{"formula": "Ta2Nb9", "sg": "C2/m", "case": "(001) surface, 18.6 Å film", "xc": "r²SCAN+SOC", "remark": "doubtful: it includes the strain energy of another functional's geometry", "γ_surf [J m⁻²]": 2.69}